Simulation summary

Compound; Symmetry; Case; Functional; Remark; Result
Hf2RuAu6; C2/m; (001) slab, t_film = 6.2 Å; hybrid DFT (HSE06); -; E_vac − EF 4.67 eV
Ca4Bi4O8IBr3; Cm; -; r2SCAN50; doubtful: it includes the strain energy of another functional's geometry; enthalpy of mixing ΔH_mix from the Cmcm end members CaBiO2I and CaBiO2Br 3.636 meV atom⁻¹
Al4P2AsSb; P3m1; neutral antisite arsenic on the antimony sublattice (As_Sb), 72-site supercell; M11; -; "calculated largest eigenvalue gap in the neighborhood of the Fermi level 5.580 eV; calculated energy separation between the highest filled and lowest empty states 5.580 eV"
MnFe4; R-3m; (0001) slab, t_film = 4.0 Å; hybrid DFT (HSE06); -; "density of states within about 0.2 eV of the Fermi energy 0.405 states/eV per atom; spin polarisation in the vicinity of the Fermi level -38.06 %; largest atomic spin magnetic moment 3.662 μB"
CaPtGa2; -; (010)-oriented film, about 10 Å thick, with barium in place of the outermost calcium; DFT (PBEsol); doubtful; density of states within about 0.2 eV of the Fermi energy 0.487 states/eV per atom
α-As2Te3; -; Au substituting for Te (site 3 of 3), 1 in 18; PET-OMat-S (machine-learned potential); doubtful: it includes the strain energy of another functional's geometry; ΔE_sub 0.83 eV
Cs2Mn3Se4; Ibam; neutral manganese self-interstitial (Mn_i), 36 atoms per supercell, pure elements as reference; DFT (PBEsol); "not the ground state; doubtful: it relaxed to a cell whose proportions differ from the given one's by over 8%"; E_form 1.05 eV
TaO2; P21/c; (001) slab, t_film = 10.1 Å; hybrid DFT (HSE06); doubtful: it includes the strain energy of another functional's geometry; surface energy 0.93 J m⁻²